Computed values

amorphous In-Ga oxide (In:Ga = 1:5), O atom (bonded to 3 Ga; 3.62 Å from the defect) at an O vacancy holding two H (charge +2; as one H on metal and a hydroxyl; the missing O was bonded to 1 In and 2 Ga; nearest metals Ga at 1.8 Å, Ga at 1.9 Å, In at 2.5 Å, Ga at 3.2 Å and Ga at 3.6 Å) | LAK on r2SCAN geometries (remark: such values missed their lab check; a learned potential made the glass) | quadrupole coupling C_Q of ¹⁷O: 5.78 MHz
amorphous InGaZnO4 (cooled at 270 K/ps), O atom (bonded to 1 In, 1 Ga and 1 Zn; to 1 In, 1 Ga and 2 Zn without the defect; 3.47 Å from the defect) at an O vacancy with one H 4.0 Å away (charge +1; as H on metal; the missing O was bonded to 1 In and 2 Zn; the metals nearest to the vacant site are Zn at 1.8 Å, In at 2.2 Å, Zn at 2.3 Å, In at 2.8 Å and Ga at 3.1 Å) | r²SCAN (remark: such values missed their lab check; a learned potential made the glass; includes a lasting rearrangement of the glass) | quadrupole coupling C_Q of ¹⁷O: 3.93 MHz | field-gradient asymmetry η: 0.66
gallium zinc oxide (amorphous, 5 Ga per 1 Zn), O atom (neighbours Ga at 1.88 Å (which has 5 O), Ga at 1.90 Å (4 O), Ga at 1.98 Å (6 O), Zn at 2.48 Å (4 O); 2.59 Å from the defect) at interstitial H (charge -1; as H on metal; nearest metals Zn at 1.7 Å, Ga at 1.7 Å, Zn at 2.5 Å, Ga at 2.9 Å and Ga at 3.1 Å) | LAK on r2SCAN geometries (remark: such values missed their lab check; a learned potential made the glass; usually not the lowest form at this charge) | quadrupole coupling C_Q of ¹⁷O: 3.94 MHz | field-gradient asymmetry η: 0.65
a-InGaZnO (In:Ga:Zn = 2:1:3), O atom (bonded to 1 In, 1 Ga and 2 Zn; 2.80 Å from the defect) at an O vacancy holding one H (charge +1; as H on metal; the missing O was bonded to 2 In and 2 Zn; nearest metals Zn at 2.0 Å, In at 2.3 Å, In at 2.3 Å, Zn at 3.0 Å and Zn at 3.1 Å) | LAK on r2SCAN geometries (remark: such values missed their lab check; a learned potential made the glass) | quadrupole coupling C_Q of ¹⁷O: 2.54 MHz
a-InGaZnO (In:Ga:Zn = 1:1:4), O atom (bonded to 2 Ga and 1 Zn; 2.88 Å from the defect) at an O vacancy (charge 0; the missing O was bonded to 1 Ga and 2 Zn; nearest metals Ga at 1.5 Å, Zn at 1.7 Å, Zn at 2.2 Å, Zn at 3.1 Å and Zn at 3.2 Å) | HSE06 on r2SCAN geometries (remark: such values missed their lab check; a learned potential made the glass) | quadrupole coupling C_Q of ¹⁷O: 4.84 MHz
amorphous In-Ga-Zn oxide (In:Ga:Zn = 1:2:1), O atom (bonded to 3 In; 3.09 Å from the defect) at an O vacancy holding one H (charge +1; as H on metal; the missing O was bonded to 2 In, 1 Ga and 1 Zn; nearest metals Zn at 2.0 Å, In at 2.2 Å, In at 2.3 Å, Ga at 2.5 Å and In at 3.3 Å) | HSE06 on r2SCAN geometries (remark: such values missed their lab check; a learned potential made the glass) | quadrupole coupling C_Q of ¹⁷O: 5.35 MHz
gallium zinc oxide (amorphous, 1 Ga per 5 Zn), O atom (bonded to 1 Ga and 3 Zn; 3.56 Å from the defect) at an O vacancy holding one H (charge -1; as H on metal; the missing O was bonded to 2 Ga and 1 Zn; nearest metals Ga at 1.4 Å, Ga at 1.6 Å, Zn at 1.7 Å, Zn at 3.2 Å and Zn at 3.3 Å) | r²SCAN (remark: such values missed their lab check; a learned potential made the glass; it may ionize in a larger cell; metals trap two of the electrons, and in HSE06 such forms are almost never as stable as charge +1) | quadrupole coupling C_Q of ¹⁷O: 3.93 MHz | field-gradient asymmetry η: 0.82
amorphous In-Ga oxide (In:Ga = 3:1), O atom (bonded to 4 In at 2.09 to 2.25 Å) (the lower in coupling of 2 such), defect-free, quenched sample 8 | r2SCAN with semicore states (remark: such values missed their lab check; a learned potential made the glass) | quadrupole coupling C_Q of ¹⁷O: -1.67 MHz
a-InGaZnO (In:Ga:Zn = 1:4:1), O atom (bonded to 1 In and 2 Ga; 3.00 Å from the defect) at an O vacancy (charge +2; the missing O was bonded to 2 Ga and 1 Zn; nearest metals Ga at 2.3 Å, Zn at 2.4 Å, Ga at 2.6 Å, Ga at 3.5 Å and Ga at 3.6 Å) | LAK on r2SCAN geometries (remark: such values missed their lab check; a learned potential made the glass) | quadrupole coupling C_Q of ¹⁷O: 4.44 MHz
amorphous In-Zn oxide (In:Zn = 5:1), O atom (bonded to 4 In; 3.94 Å from the defect) at interstitial H (charge +1; as a hydroxyl; nearest metals In at 2.5 Å, In at 2.6 Å, In at 2.7 Å, In at 2.8 Å and Zn at 2.9 Å) | LAK on r2SCAN geometries (remark: such values missed their lab check; a learned potential made the glass) | quadrupole coupling C_Q of ¹⁷O: 2.31 MHz
amorphous Ga-Zn oxide (Ga:Zn = 1:1), O atom (of a hydroxyl; neighbours Ga at 1.86 Å (which has 4 O), Zn at 2.16 Å (4 O), Zn at 2.20 Å (4 O); H at 1.046 Å; 1.05 Å from the defect) at interstitial H (charge -1; as a hydroxyl; nearest metals Ga at 2.3 Å, Zn at 2.4 Å, Zn at 2.6 Å, Zn at 2.7 Å and Zn at 2.9 Å) | LAK on r2SCAN geometries (remark: such values missed their lab check; a learned potential made the glass; metals trap two of the electrons; the sign means little, as η is near 1) | quadrupole coupling C_Q of ¹⁷O: 3.69 MHz | field-gradient asymmetry η: 0.94
amorphous In-Ga-Zn oxide (In:Ga:Zn = 2:1:2), O atom (bonded to 1 In and 3 Zn at 1.93 to 2.21 Å), defect-free, quenched sample 5 | r2SCAN with semicore states (remark: such values missed their lab check; a learned potential made the glass) | quadrupole coupling C_Q of ¹⁷O: 1.70 MHz
a-InGaZnO (In:Ga:Zn = 5:1:3), O atom (bonded to 3 In and 1 Ga; 3.03 Å from the defect) at interstitial H (charge +1; as a hydroxyl; nearest metals In at 2.6 Å, In at 2.6 Å, In at 2.7 Å, In at 2.7 Å and In at 2.8 Å) | LAK on r2SCAN geometries (remark: such values missed their lab check; a learned potential made the glass; the sign means little, as η is near 1) | quadrupole coupling C_Q of ¹⁷O: -1.83 MHz
Ga₂O₃ in the amorphous phase, O atom (bonded to 3 Ga; 2.73 Å from the defect) at interstitial H (charge -1; as a hydroxyl; nearest metals Ga at 2.5 Å, Ga at 2.6 Å, Ga at 3.1 Å, Ga at 3.1 Å and Ga at 3.2 Å) | r²SCAN (remark: such values missed their lab check; a learned potential made the glass; metals trap two of the electrons; includes a lasting rearrangement of the glass; the sign means little, as η is near 1) | quadrupole coupling C_Q of ¹⁷O: 4.80 MHz | field-gradient asymmetry η: 0.90
a-InGaZnO (In:Ga:Zn = 3:1:1), O atom (bonded to 1 In, 1 Ga and 1 Zn; 3.06 Å from the defect) at an O vacancy (charge 0; the missing O was bonded to 2 In and 1 Ga; nearest metals In at 1.6 Å, Ga at 1.7 Å, In at 2.2 Å, In at 3.1 Å and Zn at 3.5 Å) | LAK on r2SCAN geometries (remark: such values missed their lab check; a learned potential made the glass) | quadrupole coupling C_Q of ¹⁷O: 4.08 MHz
indium gallium oxide (amorphous, 2 In per 1 Ga), O atom (bonded to 3 In; 1.86 Å from the defect) at interstitial H (charge +1; as a hydroxyl; nearest metals Ga at 2.5 Å, In at 2.7 Å, In at 2.8 Å, Ga at 3.1 Å and In at 3.1 Å) | HSE06 on r2SCAN geometries (remark: such values missed their lab check; a learned potential made the glass; includes a lasting rearrangement of the glass) | quadrupole coupling C_Q of ¹⁷O: 3.06 MHz